Calculated properties

At the r2SCAN meta-GGA level, triclinic BiGeS4 in P-1 shows a volume per atom of 29.8 Å^3/atom.
At the r2SCAN meta-GGA level, tetragonal V4Cu11O16 in P-4m2 (remark: the magnetic order is undecided) shows a net spin moment of 0.03 μ_B/atom.
According to r2SCAN meta-GGA, cubic VMgO2 in Fd-3m has a bulk modulus K of 178 GPa.
According to HSE06 with spin-orbit coupling, Ag2ZnSiS4 in I-4 has a HSE06 direct–fundamental gap difference including SOC of 0.16 eV and a SOC-induced band gap narrowing (HSE06) of 0.02 eV.
According to r2SCAN+U, tetragonal Cu2SrBaO4 in P42/nnm has a calculated density of 6.00 g/cc and a ΔE vs. competing phases of 52 meV/atom.
At the r2SCAN meta-GGA level, orthorhombic ZnNi3Fe2 in Cmmm shows a shear elastic modulus of 71 GPa and an elastic modulus of 187 GPa.
According to r2SCAN+rVV10, MgZr2SnO6 in Pmc21 has a calculated density of 5.53 g/cc, a ΔE vs. competing phases of 198 meV/atom and a cohesive energy of 6.42 eV per atom.
According to r2SCAN meta-GGA, the (102) surface of FeSi in P21/c has an electron work function of 4.99 eV.
According to HSE06 hybrid DFT, rhombohedral Tc4V6CaO24 in R-3 has a largest local moment of 1.64 Bohr magnetons, a spontaneous magnetization of 0.00 T and a ferromagnetic stabilization energy relative to the lowest competing magnetic order of -46 meV per magnetic atom.
At the r2SCAN meta-GGA level, monoclinic In3FeCaO4 in C2/m (remark: the magnetic order is undecided) shows a largest local moment of 2.87 Bohr magnetons, a spontaneous magnetization of 0.24 T, an absolute DOS spin polarization at EF of 17 % and a ferromagnetic stabilization energy relative to the lowest competing magnetic order of 0.0 meV per magnetic atom.
According to r2SCAN meta-GGA, the (112) face of tetragonal PtPd3Mn4 in I4/mmm has a specific surface energy of 1.89 J/m^2.
According to PBEsol+DMFT at 600 K with a fixed double counting, paramagnetic, ScZrMn3Co in Cmc21 has an energy gap from paramagnetic DMFT of 0.0 eV, a m*/m_band (DMFT) of 3.06, a DMFT Sommerfeld coefficient per mole of formula units of 79.2 mJ/(mol K²), a DMFT local moment μ_loc (instantaneous) of 2.73 Bohr magnetons and a local magnetic moment at long times in dynamical mean-field theory of 1.91 Bohr magnetons.
At the r2SCAN meta-GGA level, orthorhombic NbFe2LiO6 in Pbcn shows a calculated density of 4.59 g/cc, a ΔE vs. competing phases of 72 meV/atom and a cohesive energy of 5.61 eV per atom.
At the DFT (PBEsol) level, tetragonal NiNbC in P4/mmm shows a shear elastic modulus of 145 GPa and an elastic modulus of 367 GPa.
At the r2SCAN meta-GGA level, the (113) face of tetragonal Al2CoMn5Ta4 in P-4m2 shows an electron work function of 4.60 eV.
At the r2SCAN meta-GGA level, orthorhombic Ti2MnNiN4 in Pmmn shows a volume per atom of 10.7 Å^3/atom.